Simulation summary

According to N12-SX, Bi4Sb2Se9 (space group C2/m, monoclinic) (remark: doubtful: it includes the strain energy of another functional's geometry) has a mixing enthalpy with respect to P-3m1 Bi2Se3 and P-3m1 Sb2Se3 of -3.794 meV per atom.
At the LDA level, the Fe3As(10-10) surface (space group P6_3/mmc, hexagonal) (t_film = 13.0 Å) (remark: doubtful: it includes the strain energy of another functional's geometry) shows a surface energy σ of 1.78 J/m^2.
At the PBEsol+SOC level, W2FeB2 (space group P4/mbm, tetragonal) shows a magnetic moment of 0.34 μ_B/atom.
At the r2SCAN+SOC level, a neutral Y vacancy defect in Y2Pt4Al3Ge (space group P-4m2, tetragonal) (30-atom simulation cell) shows an electronic DOS in a window of about ±0.4 eV centered on the Fermi energy of 0.436 states/eV per atom.
According to r2SCAN-L, a neutral Sc vacancy defect (site 2 of 3) in ordered Sc0.5Al0.5N (space group P2/m, monoclinic) (32-atom simulation cell) (remark: doubtful: the moment doesn't fit the electron count, so bands are partly filled on this k-mesh) has a net spin magnetic moment per cell of 2.345 Bohr magnetons and a largest on-site spin moment of 0.399 Bohr magnetons.
At the r2SCAN level, Ba2Au2Al6Si3 (space group I4mm, tetragonal) shows an electronic DOS in a window of about ±0.4 eV centered on the Fermi energy of 0.297 states/eV per atom.
According to PBEsol, a neutral As self-interstitial in La2Ir4GeAs3 (space group P-4m2, tetragonal) (30-atom simulation cell) has an electronic DOS in a window of about ±0.4 eV centered on the Fermi energy of 0.507 states/eV per atom.
According to r2SCAN, a neutral Y vacancy defect in Ca5Y3S8 (space group R-3m, rhombohedral) (32-atom simulation cell) has an average outward displacement of the defect's nearest neighbors of 0.071 Å and a maximum atomic displacement in the host lattice of 0.092 Å.
According to SevenNet-l3i5 (machine-learned potential), a Mo dopant on a Cr site in V4CrMn3 (space group P4/mmm, tetragonal) (substitution level 1/4) has a ΔE_sub of 0.34 eV.
According to LDA, PdPtF8 (space group Imm2, orthorhombic) (remark: doubtful: it relaxed to a cell whose proportions differ from the given one's by over 8%) has a hole effective mass m_h* harmonically averaged over directions of 2.399 m_0 and a mixing enthalpy with respect to I41md PdF4 and I41md PtF4 of -12.05 meV per atom.
According to r2SCAN, a neutral Sb-on-Pd antisite defect (12-fold site) in Pd6Sb2P (space group P31m, trigonal) (27-atom simulation cell) has an average outward displacement of the defect's nearest neighbors of 0.040 Å and a maximum atomic displacement in the host lattice of 1.780 Å.
At the r2SCAN level, an In dopant on a Pt site in Pt2CuAl (space group P4/mmm, tetragonal) (substitution level 1/16) shows a ΔE_sub of 1.68 eV.
At the HSE06 level, the CaTi2WO8(100) surface (space group C2/m, monoclinic) (t_film = 10.5 Å) shows a calculated energy band gap of 3.22 eV.
According to r2SCAN, Co3Cu2NiAl6 (space group Pm, monoclinic) has a mixing enthalpy with respect to P2/m Co5NiAl6 and P2/m Cu5NiAl6 of -3.861 meV per atom.
At the r2SCAN level, As substituting for P (next to 4 In) in In2AlN2P (space group Pm) (1 in 4) shows an electronic DOS in a window of about ±0.4 eV centered on the Fermi energy of 0.056 states/eV per atom.
According to r2SCAN, the CsClF2(100) surface (space group C2/m, monoclinic) (t_film = 12.5 Å) has an avg. NN distance r_NN of 2.139 Å, a z_max − z_min of the slab's atomic positions of 10.51 Å and a closest atom–atom distance of 1.841 Å.
According to LDA, the (010) surface of SrYAuSe3 (space group P21/m) (10.2 Å film) has an IP of 5.51 eV.
According to r2SCAN+rVV10, a Fe dopant on a W site (next to 3 Se and 3 Te) in TaW3Se6Te2 (space group P-6m2, hexagonal) (substitution level 1/9) (remark: doubtful: the cells may be in different spin or electronic states, so their differences needn't come from the stated change) has an electronic DOS in a window of about ±0.4 eV centered on the Fermi energy of 0.250 states/eV per atom, a spin polarization ratio near the Fermi energy of 33.22 % and a net spin magnetic moment per cell of 4.033 Bohr magnetons.
According to PBEsol, TaCo2In (space group Fm-3m) has a magnetic moment of 0.49 μ_B/atom.
According to TASK, the (100) surface plane of Co2N (dicobalt nitride) (space group Pnnm, orthorhombic) (t_film = 8.4 Å) has an E_vac − E_F of 4.06 eV.
At the HSEsol level, the (010) surface of Sc2AlNbO7 (space group Cm) (8.9 Å film) shows a calculated E_g^dir of 5.459 eV.
According to r2SCAN+SOC, Zr substituting for Ti (14-fold site) in Ti2Sn (space group P63/mmc) (1 in 24) has an electronic DOS in a window of about ±0.4 eV centered on the Fermi energy of 0.769 states/eV per atom.
According to r2SCAN, the Pd2NiAu(110) surface (space group P4/mmm, tetragonal) (t_film = 3.9 Å) (remark: doubtful: the run may have ended in a false, metastable or unconverged electronic or spin state) has an E_vac − E_F of 5.15 eV.
According to r2SCAN, a F dopant on a S site (next to 3 Cd and 3 Pb) in Pb2Cd2SnS5 (space group R-3m, rhombohedral) (substitution level 1/20) (remark: doubtful: the cells may differ in a second way, such as a distortion that only some of them made, so their differences needn't come from the stated change) has a calculated largest E_g near the Fermi energy of 1.180 eV.